Q: What does r2SCAN give for Ga2 Te1 Y5 [I4/mcm]?
A: The volume dependence of the magnetic moment, ∂ln m/∂ln V is 0.27 and the bulk modulus (K) is 61.4 GPa.

Q: What does r2SCAN give for CoRu [Pmma]?
A: The volume dependence of the magnetic moment, ∂ln m/∂ln V is 2.53 and the bulk modulus (K) is 249 GPa.